Simulation summary

According to PBEsol, LaCuAuGe₂ (space group I4̄m2) has a DOS within ~0.4 eV of E_F of 0.266 states/eV per atom. At the SCAN level, AlB2-type LuB₂ shows a DOS within ~0.4 eV of E_F of 0.262 states/eV per atom. At the PBEsol+SOC level, Mn₂VSi (space group F4̄3m) (remark: doubtful) shows a DOS within ~0.4 eV of E_F of 1.351 states/eV per atom, a maximum local spin moment of 1.600 Bohr magnetons and a magnitude of the largest atomic orbital magnetic moment of 0.004 Bohr magnetons. According to AM05, Nb5V5Pd2 (space group Pmmm) (1 + 1 superlattice) has a DOS within ~0.4 eV of E_F of 1.175 states/eV per atom. According to PBEsol, UCuSn (space group P6₃/mmc) has a DOS within ~0.4 eV of E_F of 1.480 states/eV per atom, a spin polarization near E_F of 38.93 % and a maximum local spin moment of 2.354 Bohr magnetons. According to HSE06, BaPtGaSnGe (space group Aem2) (periodic 1/1 multilayer) has a DOS within ~0.4 eV of E_F of 0.288 states/eV per atom. At the LDA level, NiSiGe (space group P4/mmm) (2 + 2 superlattice) shows a DOS within ~0.4 eV of E_F of 0.305 states/eV per atom. According to TM, LaRhBN (space group P4/nmm) has a DOS within ~0.4 eV of E_F of 0.221 states/eV per atom. According to PBEsol, BaSrNi2Sn2 (space group Cm) (1 + 1 superlattice) has a DOS within ~0.4 eV of E_F of 0.546 states/eV per atom. According to r²SCAN, Co₄NiAg (space group Amm2) has a DOS within ~0.4 eV of E_F of 0.681 states/eV per atom, a spin polarization near E_F of -61.35 % and a maximum local spin moment of 2.005 Bohr magnetons. According to r²SCAN, PtPdSi (space group P4/nmm) has a DOS within ~0.4 eV of E_F of 0.215 states/eV per atom. According to HSE06, Ru₂CuAl₂ (space group I4mm) has a DOS within ~0.4 eV of E_F of 0.649 states/eV per atom. At the BLYP level, Ba₂PtCuBi₂ (space group P6̄m2) shows a DOS within ~0.4 eV of E_F of 0.492 states/eV per atom. At the MN12-L level, Zr₈FeNiCo₂ (space group P422) (periodic 1/1 multilayer) shows a DOS within ~0.4 eV of E_F of 1.039 states/eV per atom. According to SOGGA, TaVIr₂ (space group P4/mmm) (periodic 1/1 multilayer) has a DOS within ~0.4 eV of E_F of 0.826 states/eV per atom. According to PBEsol, HfTiV₄Mo₂N₄ (space group Pmn2₁) (periodic 2/2 multilayer) has a DOS within ~0.4 eV of E_F of 0.709 states/eV per atom. At the r2SCAN+D3(BJ)-ATM level, Ag₄SbBi (space group F4̄3m) shows a DOS within ~0.4 eV of E_F of 0.353 states/eV per atom. According to HSE06, Pu₂Ir₃Rh₃B₄ (space group P6/mmm) (periodic 1/1 multilayer) has a DOS within ~0.4 eV of E_F of 0.297 states/eV per atom, a spin polarization near E_F of 40.44 % and a maximum local spin moment of 5.005 Bohr magnetons. According to rSCAN, TiNbBi (space group P4/nmm) (remark: doubtful: the average over energy may be far from the value at the Fermi level itself, and can even change the other way) has a DOS within ~0.4 eV of E_F of 0.626 states/eV per atom. According to r2SCAN+D3(BJ), TiSnSe₄ (space group C2/m) has a DOS within ~0.4 eV of E_F of 0.302 states/eV per atom. According to LDA, NdHg (space group Pm3̄m) has a DOS within ~0.4 eV of E_F of 2.498 states/eV per atom, a spin polarization near E_F of 75.50 % and a maximum local spin moment of 3.816 Bohr magnetons. At the MGGAC level, Zr₂Ir₄SnSi (space group C2/m) (periodic 2/2 multilayer) shows a DOS within ~0.4 eV of E_F of 0.509 states/eV per atom. According to BEEF-vdW, Ca₄NiCo₃ (space group Pmm2) has a DOS within ~0.4 eV of E_F of 0.956 states/eV per atom, a spin polarization near E_F of -45.69 % and a maximum local spin moment of 1.033 Bohr magnetons. At the HSE06 level, MoRuSi (space group Pnma) shows a DOS within ~0.4 eV of E_F of 0.391 states/eV per atom. At the AM05 level, HfFeAg₄ (space group F4̄3m) shows a DOS within ~0.4 eV of E_F of 1.188 states/eV per atom, a spin polarization near E_F of -58.33 % and a maximum local spin moment of 2.811 Bohr magnetons. At the PBEsol level, PtZnO₂ (space group R3̄m) shows a DOS within ~0.4 eV of E_F of 0.617 states/eV per atom. According to r2SCAN+rVV10, TiS₂ (space group P6₃/mmc) has a DOS within ~0.4 eV of E_F of 0.396 states/eV per atom. At the PBEsol level, Ti₄AlGaO₂ (space group P3̄m1) (periodic 2/2 multilayer) shows a DOS within ~0.4 eV of E_F of 0.575 states/eV per atom. According to MVS, HfZrCu₂Sn₄ (space group P4mm) has a DOS within ~0.4 eV of E_F of 0.401 states/eV per atom. According to r²SCAN, ScZrP₂ (space group R3̄m) has a DOS within ~0.4 eV of E_F of 0.353 states/eV per atom. At the r²SCAN level, BaSrAg4Al2 (space group C2/m) (2 + 2 superlattice) shows a DOS within ~0.4 eV of E_F of 0.532 states/eV per atom. According to WC, MoPt₂ (space group I4/mmm) has a DOS within ~0.4 eV of E_F of 0.719 states/eV per atom.